optB88-vdW predicts that monoclinic NbSnS4 (niobium tin sulfide) in P2/m (using the NbPtS4 cell parameters) has a density of states within about 0.2 eV of the Fermi level of 0.473 states/eV per atom.

OFR2 gives Sr2Cu2Al in R-3m (+2.4% biaxial strain in the (0001) plane, other dimensions held) a theoretical band gap of 0.00 eV.

PET-OMat-S (machine-learned potential) predicts that tetragonal La-Ce-Ni-Bi compound LaCeNi2Bi2 in P-4m2 has a shear modulus (Hill average) of 36.93 GPa, a Young's modulus (Hill average) of 94.28 GPa, an elastic constant C11 of 118.2 GPa, an elastic constant C12 of 65.31 GPa, an elastic constant C13 of 28.01 GPa and an elastic constant C33 of 153.7 GPa.

PET-OMat-S (machine-learned potential) gives trigonal Pt-Ag-Cu-Al compound PtAgCu2Al6 in P3m1 a lowest optical phonon at the zone centre (negative if imaginary) of 61.13 cm⁻¹.

optB88-vdW predicts that cubic Pd-Ag-Zn-Ga compound PdAgZnGa in F-43m has a density of states within about 0.2 eV of the Fermi level of 0.357 states/eV per atom and a mean Fermi velocity of 9.376 10⁵ m/s.

M05-2X gives Li2EuGeS4 in I-42m (+1.5% biaxial strain in the (100) plane) a net moment of 0.88 μB/atom.

DFT (PBEsol) gives tetragonal Ta-Pd-Au compound TaPd2Au in I4/mmm (using the TaPd2Cu cell parameters) a density of states within about 0.2 eV of the Fermi level of 0.533 states/eV per atom, a mean Fermi velocity of 3.904 10⁵ m/s, a shear modulus (Hill average) of 120.0 GPa, a Young's modulus (Hill average) of 322.2 GPa, an elastic constant C11 of 432.5 GPa and an elastic constant C12 of 311.1 GPa.

DFT (PBEsol) predicts that tetragonal Mg-Fe-Rh-Al compound MgFeRh4Al2 in P4/mmm has a density of states within about 0.2 eV of the Fermi level of 0.209 states/eV per atom, a spin polarisation near the Fermi level of 18.14 %, a shear modulus (Hill average) of 105.5 GPa, a Young's modulus (Hill average) of 268.1 GPa, an elastic constant C11 of 343.8 GPa and an elastic constant C12 of 112.6 GPa.

HISS gives orthorhombic Ti2Br5Cl in Amm2 (remark: doubtful: a missing or small moment may come from starting with too little spin, or none) a theoretical smallest direct gap of 1.865 eV.

r2SCAN meta-GGA predicts that CsCl-type CdO has a lattice constant a of 2.900 Å, a density of 8.744 g/cm³, a mean distance to the nearest neighbour of 2.511 Å, a shortest distance from Cd to its first shell of neighbours of 2.511 Å and a longest distance from Cd to its first shell of neighbours of 2.511 Å. In experiments on CdO (rock-salt, Fm-3m), the density is 8.2 g/cm³.

PET-OMAD-S (machine-learned potential) gives IrCu2Al4 in Cmmm (at 1.5 GPa) a volume of 14.1 Å³/atom.

HSE12s predicts that MgIr2Sn2 in Pmmn has a theoretical band gap of 0.00 eV.

DFT (PBEsol) gives orthorhombic Sc4N2Te3 in Pnma (uniaxial strain ε = -3% along [100]) an energy relative to the unstrained cell of 5.164 meV/atom and a uniaxial stress, positive in tension of -2.512 GPa.

HSE06 hybrid DFT predicts that tetragonal Cu2GaAlS4 (copper gallium aluminum sulfide) in I-4 (uniaxial strain ε = +1.5% along [110]) has a theoretical smallest direct gap of 2.603 eV, a hole mass (harmonic mean over directions) of 0.654 m_e and an energy relative to the unstrained cell of 1.159 meV/atom.

PET-MAD-S 1.6 (machine-learned potential) gives H-type La2Si2O7 (+1.5% axial strain along [010] at fixed cross-section) an energy relative to the unstrained cell of 1.506 meV/atom and a uniaxial stress, positive in tension of 2.374 GPa.

r2SCAN meta-GGA gives triclinic C14H18Br2At2N2 in P-1 (uniaxial strain ε = +0.75% along [100]) a volume of 13.4 Å³/atom.